Computed values

1. rocksalt PbSe in #225, Cr at an interstitial site: r2SCAN+rVV10 with HSE06 band edges (remark: a lower state may be missing; a further charge may be stable; this method missed its lab check) minimum stable charge state 0.00 e
2. zincblende AlP in #216, Re substituting for Al: HSE06 (remark: a charge may not be stable) minimum stable charge state -1 e
3. rhombohedral YOF, Fe substituting for Y: HSE06 (remark: this method missed its lab check) minimum stable charge state -2 e
4. ferroelectric LiTaO3 in #161, Pd substituting for Ta: r2SCAN with HSE06 band edges (remark: a charge may not be stable; a further charge may be stable) minimum stable charge state -5 e
5. Si2ON2 in #36, B substituting for O: r2SCAN with HSE06 band edges (remark: a further charge may be stable) minimum stable charge state -3 e
6. luzonite Ga3AlAs4 in P-43m, Au on Al's site, an ordered alloy: HSE06 minimum stable charge state -2 e
7. zircon (ZrSiO4), Ti at an interstitial site: HSE06 (remark: a lower state may be missing; a charge may not be stable; the carriers may be the host's own; this method missed its lab check) minimum stable charge state -2 e
8. Al7BN8 in #8, K at an interstitial site, chemically ordered alloy: r2SCAN with HSE06 band edges (remark: a lower state may be missing; the guest may have taken a host atom's site; the carriers may be the host's own; a further charge may be stable) minimum stable charge state 0.00 e